DFT results

ordered CdS0.75Se0.25 (#160) was studied in PET-OMat-S+D3(BJ) (machine-learned potential), where its volume equals 26.0 Å³/atom.

Mg3Zn3Al4N8 (C2) was studied in PBE (remark: doubtful: it includes the strain energy of another functional's geometry), where its formation energy equals -0.67 eV/atom.